B2 CoFe (space group Pm$\bar{3}$m), under biaxial strain of -2.4% in the (110) plane
functional: MACE-MPA-0 (machine-learned potential)
remark: without LO-TO splitting
highest zone-center phonon frequency: 253 cm-1

Cu4ZnAl (space group C2/m), +0.75% biaxial strain in the (100) plane
functional: r²SCAN
remark: doubtful: it relaxed to a cell whose proportions differ from the given one's by over 8%; without LO-TO splitting
highest zone-center phonon frequency: 301 cm-1

Mg4CuAl (space group I422)
functional: GGA-PBEsol
remark: without LO-TO splitting
highest zone-center phonon frequency: 322 cm-1

Pb$_2$Zn$_2$Se$_3$Te (space group Pm)
functional: PET-OMAD-S (machine-learned potential)
remark: without LO-TO splitting
highest zone-center phonon frequency: 209 cm-1

PbGeSi$_4$ (space group Cm)
functional: PET-OMat-S (machine-learned potential)
remark: without LO-TO splitting
highest zone-center phonon frequency: 481 cm-1

Ag$_2$Cu (space group I4/mcm)
functional: r²SCAN
remark: without LO-TO splitting
highest zone-center phonon frequency: 263 cm-1

BaRh3B2 (space group P6/mmm), -2% biaxial strain in the (0001) plane
functional: r²SCAN
remark: without LO-TO splitting
highest zone-center phonon frequency: 539 cm-1

TiRuIrGa (space group F$\bar{4}$3m)
functional: r²SCAN
remark: without LO-TO splitting
highest zone-center phonon frequency: 257 cm-1

Rb$_5$AuI$_4$ (space group I4/mmm), in the Cs$_5$AuI$_4$ lattice
functional: r²SCAN
remark: without LO-TO splitting
highest zone-center phonon frequency: 75 cm-1

BaRuAs$_2$ (space group R$\bar{3}$m)
functional: SevenNet-0 (machine-learned potential)
remark: doubtful: it relaxed to a cell whose proportions differ from the given one's by over 8%; without LO-TO splitting
highest zone-center phonon frequency: 166 cm-1

Mo3S5Te (space group P3m1)
functional: GFN1-xTB (tight binding)
remark: doubtful: it relaxed to a cell whose proportions differ from the given one's by over 8%; without LO-TO splitting
highest zone-center phonon frequency: 365 cm-1

MoSi (space group Pm$\bar{3}$m)
functional: HSE
remark: without LO-TO splitting
highest zone-center phonon frequency: 281 cm-1

WRuAg$_2$ (space group Amm2)
functional: GGA-PBEsol
remark: without LO-TO splitting
highest zone-center phonon frequency: 227 cm-1

Cu$_4$Zr$_2$Se$_3$S$_3$ (space group Cm)
functional: r²SCAN
remark: without LO-TO splitting
highest zone-center phonon frequency: 364 cm-1

Cu$_3$In$_2$Te$_2$ (space group R$\bar{3}$m)
functional: GGA-PBEsol
remark: without LO-TO splitting
highest zone-center phonon frequency: 263 cm-1

niobium monosulfide (NbS) (space group P$\bar{6}$m2), under biaxial strain of -2% in the (10$\bar{1}$0) plane
functional: rev-vdW-DF2
remark: without LO-TO splitting
highest zone-center phonon frequency: 381 cm-1